α-cristobalite SiO2(101) with 4.9 single silanols per nm², band of the bend of OH bonded to Si (mixed with the Si-O stretch of OH bonded to Si; motion of the slab's own bonds; the 3rd highest in wavenumber of 3 such; one mode per cell) at the reacting site after the step O-H* + SiPh(OMe)3 → O-SiPh(OMe)2* + MeOH, 1.6 nm² cell
functional: r2SCAN+rVV10
remark: not checked against measurements; the product may have lower forms
absolute IR intensity A per cell (E-field perpendicular to the surface): 4.0 km/mol